First-principles data

ordered In0.25Ga0.75P (Cm, no. 8), (100) in-plane biaxial strain of +3.6% / GLLB-SC / hole mass (harmonic mean over directions) 0.267 m_e
PtZn (P63/mmc, no. 194), fixed PtSn cell / DFT (LDA) / mean Fermi velocity 4.287 10⁵ m/s